CaCu5-type NdPt5 by DFT-r2SCAN => hyperbolic bandwidth 0.00 eV, mean ε2 over 800–2500 nm (interband only, no Drude term) 43
dhcp yttrium (P6_3/mmc) by DFT-r2SCAN => ε2^inter(0.5 eV) 46, ε2^inter(0.75 eV) 30, ε2^inter(1 eV) 28, ε2^inter(1.25 eV) 24, ε2^inter(1.5 eV) 22, ε2^inter(2 eV) 16
KTl2Np3S8 (R3m) by r²SCAN+rVV10 => volume 30.3 A^3/atom
NdPd3S4 (Pm-3n) by DFT-r2SCAN => CIE 1976 lightness 69, CIELAB a* (+ red, − green) 4, CIELAB yellow-blue coordinate b* 2, C* value in CIELAB color space 5
Sr2P (Cmce) by r²SCAN+rVV10 => volume 42.5 A^3/atom
Sr8Pt2Au (C2/m) by DFT-r2SCAN => Sr-4d N(EF) per eV per Sr atom 0.60, Pt-5d N(EF) per eV per Pt atom 0.074, Au-5d N(EF) per eV per Au atom 0.024
AgNpSbS4 (Imma) by r²SCAN+rVV10 => separation of the two highest valence bands in the VBM spin channel 0.39 eV
CuZnCr4Te8 (F-43m) by r²SCAN+rVV10 => D(EF) with spin-orbit interaction 0.21 per eV per atom